With HSE06 on r2SCAN geometries, we obtain for a Zn atom (bonded to 4 O at 1.90 to 2.02 Å) in amorphous mixed oxide of indium, gallium and zinc in the atomic proportions 1:3:6 (sample 7, generated by quenching, no defect introduced) (remark: such values missed their lab check; a learned potential made the glass) a C_Q (e²qQ/h) of ⁶⁷Zn of -16.0 MHz.
Calculations on a Zn atom (bonded to 5 O; to 4 O without the defect; 3.13 Å from the defect) at an O vacancy (charge 0; the missing O was bonded to 2 In and 2 Zn; nearest metals In at 1.4 Å, Zn at 1.7 Å, In at 2.6 Å, Zn at 2.7 Å and Zn at 3.0 Å) in amorphous In-Zn oxide (In:Zn = 1:1) with LAK on r2SCAN geometries (remark: such values missed their lab check; a learned potential made the glass; it may ionize in a larger cell) yield a C_Q (e²qQ/h) of ⁶⁷Zn of -21.3 MHz.
Calculations on a Zn atom (bonded to 4 O; 3.78 Å from the defect) at an O vacancy holding one H (charge -1; as H on metal; the missing O was bonded to 2 In and 1 Ga; nearest metals Ga at 1.6 Å, In at 1.6 Å, In at 2.8 Å, Ga at 3.2 Å and Zn at 3.5 Å) in amorphous In-Ga-Zn oxide (In:Ga:Zn = 2:1:2) with LAK on r2SCAN geometries (remark: such values missed their lab check; a learned potential made the glass; it may ionize in a larger cell; metals trap two of the electrons, and in HSE06 such forms are almost never as stable as charge +1) yield a C_Q (e²qQ/h) of ⁶⁷Zn of -19.7 MHz.
With HSE06 on r2SCAN geometries, we obtain for a Zn atom (neighbours O at 1.94, 1.95 and 1.97 Å; H at 1.69 Å; nearest metal Zn at 2.88 Å; 1.69 Å from the defect) at an O vacancy holding one H (charge +1; as H on metal; the missing O was bonded to 2 In and 2 Zn; nearest metals Zn at 2.0 Å, In at 2.1 Å, Zn at 2.1 Å, In at 2.5 Å and Zn at 2.9 Å) in amorphous In-Zn oxide (In:Zn = 1:2) (remark: such values missed their lab check; a learned potential made the glass) a C_Q (e²qQ/h) of ⁶⁷Zn of -13.7 MHz and an EFG asymmetry parameter η of 0.14.
With r2SCAN meta-GGA, we obtain for a Zn atom (bonded to 4 O; 3.08 Å from the defect) at interstitial H (charge -1; as H on metal; nearest metals Zn at 1.7 Å, Zn at 1.7 Å, Zn at 1.9 Å, Zn at 3.1 Å and Zn at 3.2 Å) in amorphous In-Zn mixed oxide with a molar In-to-Zn ratio of 1:5 (remark: such values missed their lab check; a learned potential made the glass; usually not the lowest form at this charge; the sign means little, as η is near 1) a C_Q (e²qQ/h) of ⁶⁷Zn of 13.5 MHz and an EFG asymmetry parameter η of 0.92.
Calculations on a Zn atom (bonded to 4 O; 1.94 Å from the defect) at an O vacancy (charge 0; the missing O was bonded to 1 Ga and 2 Zn; nearest metals Ga at 1.5 Å, Zn at 1.5 Å, Zn at 1.9 Å, Ga at 3.0 Å and Zn at 3.3 Å) in amorphous Ga-Zn mixed oxide with a molar Ga-to-Zn ratio of 1:2 with r2SCAN meta-GGA (remark: such values missed their lab check; a learned potential made the glass; the sign means little, as η is near 1) yield a C_Q (e²qQ/h) of ⁶⁷Zn of -18.6 MHz and an EFG asymmetry parameter η of 0.97.
Calculations on a Zn atom (bonded to 4 O; 2.54 Å from the defect) at interstitial H (charge +1; as a hydroxyl; nearest metals Ga at 2.4 Å, Zn at 2.5 Å, Ga at 2.7 Å, Zn at 2.8 Å and In at 2.9 Å) in amorphous In-Ga-Zn oxide (In:Ga:Zn = 1:1:2) with r2SCAN meta-GGA (remark: such values missed their lab check; a learned potential made the glass) yield a C_Q (e²qQ/h) of ⁶⁷Zn of 18.9 MHz and an EFG asymmetry parameter η of 0.56.
Calculations on a Zn atom (bonded to 4 O; 3.90 Å from the defect) at interstitial H (charge -1; as H on metal; nearest metals Zn at 1.7 Å, Zn at 1.8 Å, Zn at 2.8 Å, Zn at 3.3 Å and Zn at 3.4 Å) in amorphous Ga-Zn mixed oxide with a molar Ga-to-Zn ratio of 1:5 with r2SCAN meta-GGA (remark: such values missed their lab check; a learned potential made the glass; usually not the lowest form at this charge) yield a C_Q (e²qQ/h) of ⁶⁷Zn of -25.1 MHz and an EFG asymmetry parameter η of 0.89.
With r2SCAN meta-GGA, we obtain for a Zn atom (bonded to 4 O at 1.87 to 2.04 Å) in amorphous Ga-Zn mixed oxide with a molar Ga-to-Zn ratio of 2:1 (sample 6, generated by quenching, no defect introduced) (remark: such values missed their lab check; a learned potential made the glass) a C_Q (e²qQ/h) of ⁶⁷Zn of -22.4 MHz and an EFG asymmetry parameter η of 0.58.